Calculated properties

We ran DD-PBE0 on HSE06 geometries on a fluorine-on-carbon substitution neighboring a nitrogen-on-carbon substitution in 4H-SiC (P6_3mc, No. 186) (4H polytype, charge -1, spin 1/2, on the hexagonal site of C and the quasi-cubic site of C, about C1 symmetry, nucleus: Si with 3 C at 1.88 to 1.96 Å and 1 F at 2.01 Å, with the most spin) (remark: the isotropic part lacks core polarization) and found that its Si-29 contact hyperfine constant is -335 MHz and its anisotropic ²⁹Si hyperfine constant b (A∥ = a + 2b) is -27.4 MHz.
We ran DD-PBE0 on HSE06 geometries on a carbon-on-nitrogen substitution neighboring a carbon-on-nitrogen substitution in beta-Si3N4 (charge -1, spin 1/2, on the N site with 3 Si at a mean 1.73 Å and the N site with 3 Si at a mean 1.73 Å, about C3h symmetry, nucleus: Si with 3 N at 1.74 to 1.76 Å and 1 C at 1.78 Å, 1.78 Å from the atom with the most spin, mean of 6 alike) (remark: this charge is never the stable one; the isotropic part lacks core polarization) and found that its Si-29 contact hyperfine constant is 21.7 MHz and its anisotropic ²⁹Si hyperfine constant b (A∥ = a + 2b) is -1.61 MHz.
When Au on Si's site next to interstitial H in diamond cubic Si (Fd-3m) (charge 0, spin 1, about Cs symmetry, nucleus: Si with 4 Si at 2.35 to 2.36 Å, 3.77 Å from the atom with the most spin, mean of 2 alike) is calculated with r2SCAN on HSE06 geometries (remark: the ground state is unsure; the isotropic part lacks core polarization), the Si-29 contact hyperfine constant is -11.3 MHz and the anisotropic ²⁹Si hyperfine constant b (A∥ = a + 2b) is -2.24 MHz.
When a phosphorus-on-silicon substitution neighboring a phosphorus-on-silicon substitution in α-quartz SiO2 (P3_221, No. 154) (charge +1, spin 1/2, about C1 symmetry, nucleus: Si with 4 O at 1.60 to 1.64 Å, 3.01 Å from the atom with the most spin) is calculated with r2SCAN on HSE06 geometries (remark: this charge is never the stable one; the isotropic part lacks core polarization), the Si-29 contact hyperfine constant is 2.86 MHz and the anisotropic ²⁹Si hyperfine constant b (A∥ = a + 2b) is -0.80 MHz.